Simulation summary

1. CsNaNi2F6 (space group Amm2), transition: Néel: r²SCAN+rVV10 fit to orders Curie-Weiss temperature by the fit to orders -434 K, magnon bandwidth by the fit to orders 106 meV, magnon speed by the fit to orders 36.8 km/s
2. CrF3 (space group R-3c), transition: Néel: r²SCAN+U fit to orders Curie-Weiss temperature by the fit to orders -25 K, magnon bandwidth by the fit to orders 6 meV, magnon speed by the fit to orders 1.8 km/s [observed: Curie-Weiss temperature -124 K]
3. VO (space group Cmcm), transition: Néel: r²SCAN fit to orders Curie-Weiss temperature by the fit to orders -2390 K
4. SrCoI4 (space group I41/a), transition: Néel: r²SCAN+U+rVV10 fit to orders Curie-Weiss temperature by the fit to orders -17 K
5. FeGeF8 (space group C2/m), transition: Néel: r²SCAN+U fit to orders Curie-Weiss temperature by the fit to orders -29 K, magnon bandwidth by the fit to orders 4 meV, magnon speed by the fit to orders 2.1 km/s
6. RbMnP (space group P4/nmm), transition: Néel: r²SCAN+rVV10 fit to orders Curie-Weiss temperature by the fit to orders -2377 K, magnon bandwidth by the fit to orders 152 meV, magnon speed by the fit to orders 39.8 km/s
7. NaMnF3 (space group I4/mcm), transition: Néel: r²SCAN+U fit to orders Curie-Weiss temperature by the fit to orders -116 K, magnon bandwidth by the fit to orders 12 meV, magnon speed by the fit to orders 4.7 km/s [observed: NaMnF3 (Pnma): Curie-Weiss temperature -117 K]
8. CsNiBr3 (space group P63/mmc): r²SCAN+rVV10 fit to orders Curie-Weiss temperature by the fit to orders -40 K [observed: Curie-Weiss temperature -101 K]
9. Mg2MnO3 (space group P2/c), transition: Néel: r²SCAN+U fit to orders Curie-Weiss temperature by the fit to orders -279 K
10. RbCrO2 (space group R-3m): r²SCAN+U fit to orders Curie-Weiss temperature by the fit to orders 50 K
11. KNiCrF6 (space group F-43m), transition: Curie: r²SCAN+U fit to orders Curie-Weiss temperature by the fit to orders 134 K, magnon bandwidth by the fit to orders 61 meV, spin-wave stiffness by the fit to orders 68 meV Å²
12. MnFe2S4 (space group Pc), transition: Curie: r²SCAN fit to orders Curie-Weiss temperature by the fit to orders -2553 K
13. zinc-blende CoO, transition: Néel: r²SCAN fit to orders Curie-Weiss temperature by the fit to orders -855 K, magnon bandwidth by the fit to orders 60 meV [observed: CoO (Fm-3m): Curie-Weiss temperature -330 K (fcc magnetic ion lattice)]
14. FeThI5Br (space group Cc), transition: Curie: r²SCAN+U fit to orders Curie-Weiss temperature by the fit to orders -2 K
15. FeCrO3 (space group R-3), transition: Curie: r²SCAN+U fit to orders Curie-Weiss temperature by the fit to orders -552 K, magnon bandwidth by the fit to orders 96 meV, spin-wave stiffness by the fit to orders 471 meV Å²
16. Ba2NiUO6 (space group Fm-3m): r²SCAN+U fit to orders Curie-Weiss temperature by the fit to orders 29 K
17. LuCoI4F (space group P-42c), transition: Néel: r²SCAN+U fit to orders Curie-Weiss temperature by the fit to orders -1 K, magnon bandwidth by the fit to orders 1 meV